Computed values

When an O atom (bonded to 1 In, 1 Ga and 1 Zn; to 2 In, 1 Ga and 1 Zn without the defect; 3.45 Å from the defect) at an O vacancy (charge +2; the missing O was bonded to 3 In and 1 Ga; nearest metals In at 2.4 Å, In at 2.6 Å, Ga at 2.7 Å, In at 3.0 Å and Zn at 3.6 Å) in reduced-density amorphous InGaZnO4 (ρ = 4.75 g cm⁻³) is calculated with DFT (r2SCAN) (remark: not checked against measurements; a learned potential made the glass; the structure isn't a minimum in HSE06; includes a lasting rearrangement of the glass; without the cell's charged background, about 0.2 eV higher per unit of positive charge; with the core hole its sign may differ), the O 1s binding energy shift in the initial-state approximation, relative to the O mean in the pristine film is -0.40 eV and the initial-state O 1s core-level binding energy shift relative to the same atom in the defect-free structure is -0.29 eV.